Crystal	Case	Theory	Remark	Out-of-plane polar cation-anion offset in cation plane 2 [Å]	Out-of-plane polar cation-anion offset in cation plane 3 [Å]	Out-of-plane polar cation-anion offset in cation plane 4 [Å]	Out-of-plane polar cation-anion offset in cation plane 5 [Å]	Out-of-plane polar cation-anion offset in cation plane 6 [Å]	Out-of-plane polar cation-anion offset in cation plane 7 [Å]
orthorhombic (Pca2_1) HfO2(001) ferroelectric capacitor with W(110) electrodes at zero bias	8 cation planes thick, bcc W strained to fit the film, abrupt single-domain model, polarization counted from cubic fluorite, with 1 O removed for each outermost cation at its top interface, polarized away from the top interface, planes counted from the interface that the polarization points away from	r²SCAN+rVV10	not checked against measurements	0.30	0.31	0.31	0.31	0.32	0.32
a shorted capacitor of polar (Pca21) HfO2 (001) between Ti-ended TiN(111) electrodes	8 cation planes thick, rock-salt TiN strained to fit the film, abrupt single-domain model, polarization counted from cubic fluorite, with 1 O added for each outermost cation at its top interface, polarized toward the top interface, planes counted from the interface that the polarization points away from	r²SCAN+rVV10	not checked against measurements	0.26	0.27	0.28	0.28	0.28	0.28
shorted FeCAP made of (001)-oriented Pca21 Hf0.5Zr0.5O2 and (111)-oriented, titanium-terminated TiN electrodes	8 cation planes thick, ordered alloy, rock-salt TiN strained to fit the film, single domain, polarization counted from cubic fluorite, with Si in place of all the outermost cations at its top interface, polarized toward the top interface, planes counted from the interface that the polarization points away from	r²SCAN+rVV10	not checked against measurements; an interface reacted	0.25	0.26	0.26	0.26	0.25	0.27
shorted FeCAP made of (001)-oriented Pca21 Hf0.5Zr0.5O2 and (100)-oriented, oxygen-terminated IrO2 electrodes	8 cation planes thick, ordered alloy, rutile IrO2 strained to fit the film, abrupt single-domain model, polarization counted from cubic fluorite, with 1/2 O removed and 1/2 F added for each outermost cation at its top interface, polarized toward the top interface, planes counted from the interface that the polarization points away from	r²SCAN+rVV10	not checked against measurements; an electrode reconstructed; the film became distorted at an interface	0.11	0.19	0.19	0.20	0.20	0.20